Simulation summary

r2SCAN gives Fe5Mn3 (R32) (remark: doubtful: two programs disagree under PBEsol) an energy of mixing from Mn and Fe in the Pm-3n structure of 2.801 meV/atom.